DFT results

CaMgBe4P4 [I-4m2]
functional: r²SCAN
atomic volume: 16 Å^3/atom